crystal & method & result & experiment \\
\hline
Ta(110) on CaF2(111) (fluorite structure) & r2SCAN+rVV10 & interfacial distance 2.31 Å & - \\
P-6m2 WN(0001) on C2/c GdNbO4(110) & r2SCAN+rVV10 & minimum distance across the interface d_min 1.87 Å; interfacial dipole shift 3.18 eV & - \\
scrutinyite-type stannic oxide & r2SCAN & ρ_calc 7.03 g cm⁻³; formation energy ΔE_cp relative to the most competing phases 17 meV/atom; atomisation energy per atom 4.83 eV atom⁻¹ & SnO2 (P42/mnm): cohesive energy = 4.76 eV per atom (heats of formation); SnO2 (phase not stated): density = 6950 kg/m³, or 6.95 g/cm³ (tetragonal) \\
Fm-3m CaO(100) on C2/m In2Ge2O7(110), fit 2 & r2SCAN+rVV10 & ideal work of separation (W_sep) 1.30 J m-2; minimum distance across the interface d_min 2.21 Å; interfacial dipole shift -2.46 eV & - \\
Fm-3m RbCl(100) on Pnma SrGd2O4(001) & r2SCAN+rVV10 & ideal work of separation (W_sep) 0.447 J m-2; minimum distance across the interface d_min 2.81 Å; interfacial dipole shift -0.950 eV & - \\
Li3P(10-10)/Ba2TiO4(001) junction & r2SCAN+rVV10 with HSE06 band edges & valence band step from the substrate to the film 2.99 eV; conduction band step from the substrate to the film -1.49 eV & - \\
P-3m1 SrMg2Sb2(0001) on Imm2 SrSi6N8(010) & r2SCAN+rVV10 with HSE06 band edges & valence band step from the substrate to the film 1.42 eV; conduction band step from the substrate to the film -1.73 eV & - \\
film of Lu(10-10) on CaS(100) & r2SCAN+rVV10 & minimum distance across the interface d_min 2.69 Å; interfacial dipole shift 1.47 eV & - \\
film of MgF2(101) on ZnV2O6(001) & r2SCAN+rVV10 & ideal work of separation (W_sep) 0.618 J m-2; minimum distance across the interface d_min 2.03 Å; interfacial dipole shift 0.469 eV & - \\
P6/mmm TaB2(10-11) on F-43m ZnS(110) & r2SCAN+rVV10 & minimum distance across the interface d_min 1.91 Å; interfacial dipole shift -0.0631 eV & - \\
film of NbIr3(100) on ZnTe(100) & r2SCAN+rVV10 & minimum distance across the interface d_min 2.51 Å; interfacial dipole shift -0.839 eV & - \\
TaC(100)/ML MoSSe (S side down) junction & r2SCAN+rVV10 & unrelaxed work of adhesion 0.731 J m-2; interlayer distance 2.94 Å; contact work function 3.64 eV; change in vacuum level upon adsorption of the 2D material 0.237 eV & - \\